With hybrid DFT (HSE06), we obtain for MgSb2S4 (Pbam) a computed E_gap of 1.9 eV.

Calculations on Cs₂MoOCl₅ (Cmcm) with r2SCAN+U+rVV10 yield a net spin moment of 0.0 Bohr magnetons per atom.

With r2SCAN+U, we obtain for CuCd3(O2)4 (P-1) a ΔHf of -0.6 eV atom⁻¹.

With DFT (r2SCAN), we obtain for the (101) surface of Tl2W2O7 (P-1) a γ_surf of 0.2 J/m^2.

Calculations on Nb₅O₇ (Pmm2) with DFT (r2SCAN) yield a volume per atom of 12 Å³ per atom.

Calculations on the (111) surface of MgCu (Pm-3m) with DFT (r2SCAN) yield a γ_surf of 1.2 J/m^2.

Calculations on Zr₂Ta₃W (R3̄m) with DFT (r2SCAN) yield a ΔHf of 0.0 eV atom⁻¹.

Calculations on Cr₂SnBi₄ (P4/mmm) with r2SCAN+rVV10 yield a net spin moment of 0.0 Bohr magnetons per atom.

With r2SCAN+rVV10, we obtain for Co₂FeNb₃Te₆ (P31m) a shear modulus μ of 22 GPa and an elastic modulus of 58 GPa.

Calculations on Pr₂Co₂O₇ (Fd3̄m) with r2SCAN+U yield a ΔHf of -2.1 eV atom⁻¹.

Calculations on SrAl₃Ge₂ (C2/m) with DFT (r2SCAN) yield a net spin moment of 0.0 Bohr magnetons per atom.

Calculations on GeTeSe (C2/m) with r2SCAN+rVV10 yield a D_calc of 4.78 g cm⁻³ and an atomisation energy per atom of 3.21 eV atom⁻¹. Experiment gives GeTeSe (β) a density of 5.2 g/cm³ (phase obtained by shock compression).